First-principles data

bare TiN(100), (dimethylamino)dimethyl(octyl)silane adsorbed, 1.78 nm² cell
functional: r²SCAN+rVV10
remark: not checked against measurements; crowded by its periodic images
adsorption energy of the intact molecule, negative when bound: -1.89 eV

Si(100)-(2×1):H with one H per dimer atom, reaction Ru(acac)2(CO)2 → Ru(acac)(CO)2* + acac* (opening one of the surface's Si-Si bonds; Ru(acac)2(CO)2 = bis(acetylacetonato)dicarbonylruthenium), surface cell area 2.36 nm²
functional: optB88-vdW//r²SCAN+rVV10
remark: not checked against measurements; other bonds change too
energy of the adsorbed products relative to the separated reactants: 0.11 eV

bare Cu(110) surface, bis(ethylcyclopentadienyl)ruthenium adsorbed, 1.08 nm² supercell, gas pressure 10 Pa
functional: transition-state theory on optB88-vdW//r²SCAN+rVV10
remark: not checked against measurements; crowded by its periodic images
log10 θ_mol,eq (fractional, non-reactive) at 250 °C: -3.1

H-covered Ru(0001) (1 ML, fcc sites), reaction Ru(tmm)(CO)3 → C7H5O3Ru* + H* (by C-H scission; Ru(tmm)(CO)3 = tricarbonyl(trimethylenemethane)ruthenium), 1.01 nm² supercell, gas pressure 10 Pa
functional: transition-state theory on rev-vdW-DF2//r²SCAN+rVV10
remark: this method missed its lab check on sticking probabilities; another reaction may be faster; with estimated vibrations
k_B T² d ln k/dT for the reaction from the adsorbed state at 250 °C: 1.91 eV
common logarithm of the forward reaction rate coefficient (per second, from the adsorbed state) at 250 °C: -6.4
base-10 logarithm of the reverse rate coefficient in s⁻¹ at 250 °C: 10.6
log10 of the reaction probability at 250 °C: -20.3

bare W(110) surface, reaction Mo(cht)(CO)3 → C10H7MoO3* + H* (by C-H scission; Mo(cht)(CO)3 = tricarbonyl(cycloheptatriene)molybdenum) at a full inhibitor layer of butanal (bound by butanal → C4H7O* + ½ H2; 4.0 per nm²), surface cell area 1.48 nm²
functional: r²SCAN+rVV10
remark: not checked against measurements
TS energy relative to separated reactants: 2.23 eV
E_a from the adsorbed state: 2.81 eV
transition-state destabilization by the inhibitor (positive if raised), inhibited minus uninhibited surface at their respective best sites: 8.35 eV

amorphous SiO₂ carrying chemisorbed O-Co(C₅H₅)* (from CoCp2 + O-H*, CpH eliminated), 4.1 OH per nm², reaction Co(C5H5)* + H2 → CoH(C5H5)* + H* (with that H on an atom that held the fragment), 1.45 nm² supercell, gas pressure 10 Pa
functional: transition-state theory on rev-vdW-DF2//r²SCAN+rVV10
remark: not checked against measurements; a spin crossing wasn't calculated; an unconfirmed saddle; one patch of a glass that a learned potential made; the precursor's own reaction is doubtful; the product can fall back, so it assumes a further step that takes 1 s; the slab has a lower form; with estimated vibrations
log₁₀ of the net reaction rate per surface site (s⁻¹) at 150 °C, side reactions ignored: -12.6
log₁₀ of the net reaction rate per surface site (s⁻¹) at 250 °C, side reactions ignored: -12.6
log₁₀ of the net reaction rate per surface site (s⁻¹) at 350 °C, side reactions ignored: -12.7
log₁₀ of the net reaction rate per surface site (s⁻¹) at 450 °C, side reactions ignored: -12.7

a-Al₂O₃ with an OH site density of 7.2 sites/nm², reaction butanal → butanal* (bound by its C and its O, with one of the surface's OH pulled off it and onto the C in the product's settled form), surface cell area 1.11 nm²
functional: r²SCAN+rVV10
remark: one patch of a glass that a learned potential made; the slab has a lower form
d_TS(C–O) of the bond formed in the reaction: 1.66 angstrom
d_TS(O–Al) of the bond formed in the reaction: 2.77 angstrom
lower limit of the transition-state imaginary frequency: 131 cm^-1
ZPE(TS) − ZPE(separated reactants): 0.07 eV

a-HfO₂ with an OH site density of 6.7 sites/nm², trimethylgallium adsorbed on a full inhibitor layer of butanethiol (bound by BuSH + OH* → C4H9S* + H2O; 3.3 per nm²), 1.19 nm² supercell, gas pressure 10 Pa
functional: transition-state theory on HSE06-D3(BJ)//r²SCAN+rVV10
remark: not checked against measurements; one patch of a glass that a learned potential made; with estimated vibrations
log10 θ_mol,eq (fractional, non-reactive) at 250 °C: -5.8

bare Pt(111), reaction [C4H9O3P]H* + MoO2Cl2 → [C4H9O3P]MoO2Cl* + HCl at a full inhibitor layer of butylphosphonic acid (bound by BuPO3H2 → PC4H10O3* + ½ H2; 4.8 per nm²), 1.67 nm² cell
functional: rev-vdW-DF2//r²SCAN+rVV10
remark: not checked against measurements; a chelated product may be lower
energy of the adsorbed products relative to the separated reactants: 0.28 eV
overall reaction energy, separated reactants to separated products: 0.55 eV

Si0.5Ge0.5(100), with OH on each dimer's Si and H on its Ge, on alternate sides of the row, reaction O-H* + MoCl5 → O-MoCl4* + HCl, 1.22 nm² cell
functional: r²SCAN+rVV10
remark: this method missed its lab check on barriers; one random arrangement of the alloy
E_a from the adsorbed state: 0.67 eV
TS energy relative to separated reactants: -0.99 eV

amorphous Si₃N₄ film surface with NH₂ and NH site densities of 4.3 and 4.3 nm⁻², respectively, reaction N-H* + HfCl4 → N-HfCl3* + HCl at a full inhibitor layer of (3-aminopropyl)triethoxysilane (bound by APTES → SiC9H22NO3* + H*; 1.7 per nm²), less one molecule per cell,, surface cell area 1.16 nm²
functional: HSE06-D3(BJ)//r²SCAN+rVV10
remark: not checked against measurements; its edge-sharing tetrahedra may be unusually reactive; one patch of a glass that a learned potential made; the slab has a lower form
energy of the adsorbed products relative to the separated reactants: -1.96 eV

bare Mo(110) surface, reaction [C6H12BO2]* + MoCl5 → Cl* + [C6H12BO2]MoCl4* at a full inhibitor layer of pinacolborane (bound by HBpin → BC6H12O2* + ½ H2; 2.6 per nm²), surface cell area 1.54 nm²
functional: optB88-vdW//r²SCAN+rVV10
remark: not checked against measurements
energy of the adsorbed products relative to the separated reactants: -2.57 eV

clean c-TaN(100), distorted, reaction MoCl5 → MoCl4* + Cl* at a full inhibitor layer of 3-hexyne (bound by hexyne → C6H9* + ½ H2; 3.2 per nm²), 1.54 nm² supercell, gas pressure 10 Pa
functional: transition-state theory on r²SCAN+rVV10
remark: not checked against measurements; each molecule is taken to wait as the bound ion; from a constrained structure, not a true saddle; the adsorbed precursor is ionized, so this holds only at about one per cell; the ideal slab's distortion is peculiar to this cell; the inhibitors move aside, over an unknown barrier; the top may be a constrained point on the way into the layer; with estimated vibrations
k_B T² d ln k/dT for the reaction from the adsorbed state at 400 °C: 1.51 eV
log10 of the frequency factor for reaction of the adsorbed molecule in s⁻¹ at 400 °C: 10.4
common logarithm of the forward reaction rate coefficient (per second, from the adsorbed state) at 400 °C: -0.8
log10 of the forward rate per site in s⁻¹ at 400 °C, ignoring the reverse reaction: -1.3

a-Ta₂O₅ (4.7 OH nm⁻²) bearing O-Ru(cymene)(chd·H)* from O-H* + Ru(cymene)(chd) → O-Ru(cymene)(chd·H)*, reaction Ru(cymene)(chd·H)* + H2 → Ru(chd·H)(H2)* + cymene (with the co-reactant's H-H bond parted), 1.27 nm² supercell, gas pressure 10 Pa
functional: transition-state theory on rev-vdW-DF2//r²SCAN+rVV10
remark: not checked against measurements; a lower path may exist; an approximate top, which may be no true saddle; an unconfirmed saddle; one patch of a glass that a learned potential made; the slab has a lower form; with estimated vibrations
log₁₀ of the net reaction rate per surface site (s⁻¹) at 150 °C, side reactions ignored: -9.8
log₁₀ of the net reaction rate per surface site (s⁻¹) at 250 °C, side reactions ignored: -7.3
log₁₀ of the net reaction rate per surface site (s⁻¹) at 350 °C, side reactions ignored: -5.6
log₁₀ of the net reaction rate per surface site (s⁻¹) at 450 °C, side reactions ignored: -4.3

amorphous TiO2 with 4.1 OH per nm², carrying the product of O-H* + MoO2Br2 → O-MoO2Br* + HBr, reaction MoO2Br* + H2 → MoHO2* + HBr, 1.46 nm² cell
functional: ωB97M-V//r²SCAN+rVV10
remark: not checked against measurements; one patch of a glass that a learned potential made; the precursor's own reaction is doubtful
E_a from the adsorbed state: 1.37 eV
TS energy relative to separated reactants: 1.27 eV
energy of the adsorbed products relative to the separated reactants: 0.63 eV
overall reaction energy, separated reactants to separated products: 1.01 eV
desorption energy of the gaseous by-product: 0.38 eV

clean NiAl(110), reaction Hf(NEtMe)4 → Hf(NEtMe)3* + NEtMe* (Hf(NEtMe)4 = tetrakis(ethylmethylamido)hafnium), 0.92 nm² supercell, gas pressure 10 Pa
functional: transition-state theory on r²SCAN+rVV10
remark: this method missed its lab check on sticking probabilities; crowded by its periodic images
log10 of the frequency factor for reaction of the adsorbed molecule in s⁻¹ at 250 °C: 12.9
common logarithm of the forward reaction rate coefficient (per second, from the adsorbed state) at 250 °C: 7.8